First-principles data

Pt₂NbGe₃ in Pm | DFT-r2SCAN | volume 17.0 Å³ per atom
Al₅PtMoTi in Pmm2 | HISS | volume 14.9 Å³ per atom